crystal & theory & interface energy E$_{int}$ [J/m2] \\
\hline
Zr2Pd on β-Ga2O3(100) & DFT (r2SCAN) & -3.13 \\